Within rev-vdW-DF2, the band of the antisymmetric deformation of CH3 bonded to O (2 modes per cell) at the reacting site after the step O-H* + SiMe3(OMe) → O-SiMe2(OMe)* + CH4 on α-cristobalite SiO2(101) with 4.9 single silanols per nm² (1.6 nm² cell) (remark: such values missed their lab check in r2SCAN+rVV10; the product may have lower forms) is found to have an ω_harm (intensity-weighted mean) of 1446 cm^-1.